Within HSE06 + SOC, electrons in hexagonal Na3Sb [P63/mmc] is found to have a thermoelectric power at 900 K and a carrier density of 1e+18 cm⁻³ of -360 μV/K, a thermoelectric power at 900 K and a carrier density of 1e+19 cm⁻³ of -182 μV/K and a thermoelectric power at 900 K and a carrier density of 1e+20 cm⁻³ of -71 μV/K.
Within r²SCAN + SOC, holes in Ba2 Sb2 Zn1 [Ibam] (remark: The undoped crystal's own electrons and holes change the coefficient by 10 μV/K or more up to 10¹⁹ per cm³ at 600 K and up to 10¹⁹ at 900 K, and the second set's often at heavier doping and lower temperature too. Those values hang on the gap, and on giving electrons and holes the same relaxation time. r2SCAN usually makes a gap too narrow. HSE06 gives these bands a gap of 0.58 eV) is found to have a thermoelectric power at 900 K and a carrier density of 1e+18 cm⁻³ of 58 μV/K, a thermoelectric power at 900 K and a carrier density of 1e+19 cm⁻³ of 175 μV/K, a thermoelectric power at 900 K and a carrier density of 1e+20 cm⁻³ of 242 μV/K and a thermoelectric power at 900 K and a carrier density of 1e+21 cm⁻³ of 101 μV/K.
Within HSE06 + SOC, holes in K3 Li1 O7 P2 [C222₁] (remark: The holes are so heavy that they may hop rather than move in bands, which the calculation assumes) is found to have a thermoelectric power at 900 K and a carrier density of 1e+18 cm⁻³ of 848 μV/K, a thermoelectric power at 900 K and a carrier density of 1e+19 cm⁻³ of 649 μV/K, a thermoelectric power at 900 K and a carrier density of 1e+20 cm⁻³ of 451 μV/K and a thermoelectric power at 900 K and a carrier density of 1e+21 cm⁻³ of 251 μV/K.
Electrons in Ca2ZnN2 [I4/mmm] was studied in HSE06 + SOC, where its thermoelectric power at 900 K and a carrier density of 1e+18 cm⁻³ equals -759 μV/K, its thermoelectric power at 900 K and a carrier density of 1e+19 cm⁻³ equals -561 μV/K, its thermoelectric power at 900 K and a carrier density of 1e+20 cm⁻³ equals -362 μV/K and its thermoelectric power at 900 K and a carrier density of 1e+21 cm⁻³ equals -167 μV/K.
Within r²SCAN + SOC, holes in Ag1 As1 F6 [R3̄] (remark: The holes are so heavy that they may hop rather than move in bands, which the calculation assumes) is found to have a thermoelectric power at 900 K and a carrier density of 1e+18 cm⁻³ of 904 μV/K, a thermoelectric power at 900 K and a carrier density of 1e+19 cm⁻³ of 706 μV/K, a thermoelectric power at 900 K and a carrier density of 1e+20 cm⁻³ of 507 μV/K and a thermoelectric power at 900 K and a carrier density of 1e+21 cm⁻³ of 306 μV/K.
CB electrons in As6 Ca5 Ga2 [Pbam] was studied in r²SCAN + SOC (remark: The undoped crystal's own electrons and holes change the coefficient by 10 μV/K or more up to 10¹⁹ per cm³ at 600 K and up to 10¹⁹ at 900 K, and the second set's often at heavier doping and lower temperature too. Those values hang on the gap, and on giving electrons and holes the same relaxation time. r2SCAN usually makes a gap too narrow. HSE06 gives these bands a gap of 0.69 eV), where its thermoelectric power at 900 K and a carrier density of 1e+18 cm⁻³ equals -58 μV/K, its thermoelectric power at 900 K and a carrier density of 1e+19 cm⁻³ equals -145 μV/K, its thermoelectric power at 900 K and a carrier density of 1e+20 cm⁻³ equals -188 μV/K and its thermoelectric power at 900 K and a carrier density of 1e+21 cm⁻³ equals -41 μV/K.
CB electrons in Al1 Er1 Ge1 [Cmcm] was studied in r²SCAN + SOC (remark: The undoped crystal's own electrons and holes change the coefficient by 10 μV/K or more up to 10²¹ per cm³ at 300 K, up to 10²¹ at 600 K and up to 10²¹ at 900 K, and the second set's often at heavier doping and lower temperature too. Those values, of which some even have their sign reversed, hang on the overlap, and on giving electrons and holes the same relaxation time. r2SCAN can close a real gap), where its thermoelectric power at 900 K and a carrier density of 1e+18 cm⁻³ equals 14 μV/K, its thermoelectric power at 900 K and a carrier density of 1e+19 cm⁻³ equals 14 μV/K, its thermoelectric power at 900 K and a carrier density of 1e+20 cm⁻³ equals 14 μV/K and its thermoelectric power at 900 K and a carrier density of 1e+21 cm⁻³ equals 12 μV/K.
Within r²SCAN + SOC, CB electrons in C6 F5 O1 Tl1 [P1̄] is found to have a thermoelectric power at 900 K and a carrier density of 1e+18 cm⁻³ of -598 μV/K, a thermoelectric power at 900 K and a carrier density of 1e+19 cm⁻³ of -400 μV/K, a thermoelectric power at 900 K and a carrier density of 1e+20 cm⁻³ of -210 μV/K and a thermoelectric power at 900 K and a carrier density of 1e+21 cm⁻³ of -67 μV/K.
Holes in CdBeS2 [P-4m2] was studied in HSE06 + SOC, where its thermoelectric power at 900 K and a carrier density of 1e+18 cm⁻³ equals 705 μV/K, its thermoelectric power at 900 K and a carrier density of 1e+19 cm⁻³ equals 508 μV/K, its thermoelectric power at 900 K and a carrier density of 1e+20 cm⁻³ equals 313 μV/K and its thermoelectric power at 900 K and a carrier density of 1e+21 cm⁻³ equals 146 μV/K.
Within r²SCAN + SOC, holes in Sc2S3 [P-1] is found to have a thermoelectric power at 900 K and a carrier density of 1e+18 cm⁻³ of 679 μV/K, a thermoelectric power at 900 K and a carrier density of 1e+19 cm⁻³ of 481 μV/K, a thermoelectric power at 900 K and a carrier density of 1e+20 cm⁻³ of 288 μV/K and a thermoelectric power at 900 K and a carrier density of 1e+21 cm⁻³ of 123 μV/K.
Within HSE06 + SOC, CB electrons in diamond cubic Sn is found to have a thermoelectric power at 900 K and a carrier density of 1e+18 cm⁻³ of -124 μV/K, a thermoelectric power at 900 K and a carrier density of 1e+19 cm⁻³ of -150 μV/K and a thermoelectric power at 900 K and a carrier density of 1e+20 cm⁻³ of -161 μV/K.
Within r²SCAN + SOC, CB electrons in Ag1 Ga1 S3 Zn1 [Cm] is found to have a thermoelectric power at 900 K and a carrier density of 1e+18 cm⁻³ of -434 μV/K, a thermoelectric power at 900 K and a carrier density of 1e+19 cm⁻³ of -243 μV/K and a thermoelectric power at 900 K and a carrier density of 1e+20 cm⁻³ of -97 μV/K.
Within r²SCAN + SOC, holes in As1 Cu1 Si1 Zr1 [P4/nmm] (remark: The undoped crystal's own electrons and holes change the coefficient by 10 μV/K or more up to 10²¹ per cm³ at 300 K, up to 10²¹ at 600 K and up to 10²¹ at 900 K, and the second set's often at heavier doping and lower temperature too. Those values, of which some even have their sign reversed, hang on the overlap, and on giving electrons and holes the same relaxation time. r2SCAN can close a real gap. HSE06 gives these bands no gap) is found to have a thermoelectric power at 900 K and a carrier density of 1e+18 cm⁻³ of -18 μV/K, a thermoelectric power at 900 K and a carrier density of 1e+19 cm⁻³ of -18 μV/K, a thermoelectric power at 900 K and a carrier density of 1e+20 cm⁻³ of -18 μV/K and a thermoelectric power at 900 K and a carrier density of 1e+21 cm⁻³ of -14 μV/K.
Within r²SCAN + SOC, CB electrons in Ba1 Se2 [C2/c] (remark: The undoped crystal's own electrons and holes change the coefficient by 10 μV/K or more up to 10¹⁸ per cm³ at 900 K, and the second set's often at heavier doping and lower temperature too. Those values hang on the gap, and on giving electrons and holes the same relaxation time. r2SCAN usually makes a gap too narrow. HSE06 gives these bands a gap of 1.58 eV) is found to have a thermoelectric power at 900 K and a carrier density of 1e+18 cm⁻³ of -628 μV/K, a thermoelectric power at 900 K and a carrier density of 1e+19 cm⁻³ of -536 μV/K, a thermoelectric power at 900 K and a carrier density of 1e+20 cm⁻³ of -340 μV/K and a thermoelectric power at 900 K and a carrier density of 1e+21 cm⁻³ of -136 μV/K.
Holes in Bi1 O3 Sc1 [R3c] was studied in r²SCAN + SOC, where its thermoelectric power at 900 K and a carrier density of 1e+18 cm⁻³ equals 887 μV/K, its thermoelectric power at 900 K and a carrier density of 1e+19 cm⁻³ equals 688 μV/K, its thermoelectric power at 900 K and a carrier density of 1e+20 cm⁻³ equals 490 μV/K and its thermoelectric power at 900 K and a carrier density of 1e+21 cm⁻³ equals 290 μV/K.
CB electrons in Si1 Te4 Zn2 [I4̄2m] was studied in r²SCAN + SOC, where its thermoelectric power at 900 K and a carrier density of 1e+18 cm⁻³ equals -606 μV/K, its thermoelectric power at 900 K and a carrier density of 1e+19 cm⁻³ equals -411 μV/K, its thermoelectric power at 900 K and a carrier density of 1e+20 cm⁻³ equals -230 μV/K and its thermoelectric power at 900 K and a carrier density of 1e+21 cm⁻³ equals -112 μV/K.